Simulation summary

TaCoSi (space group Pnma), Hf substituting for Ta, 1 in 8 by r2SCAN+SOC (remark: doubtful: it includes the strain energy of another functional's geometry) -> substitution energy -0.33 eV